DFT (PBEsol) gives rock-salt AlSb a density of states within about 0.4 eV of the Fermi energy of 0.533 states/eV per atom.
r2SCAN+rVV10 predicts that MgSnO2 [P4mm] (at 2 GPa) has a theoretical bandgap of 1.35 eV.
PBE+D3(BJ) predicts that WSeTe [P63mc] (+2% uniaxial strain along [11-20], other dimensions held) (remark: doubtful) has an average electron effective mass of 0.46 m0.
DFT-LDA gives KLaTi2O6 [P4/mmm] (remark: doubtful) a harmonic mean of the directional hole effective masses of 1.165 m0.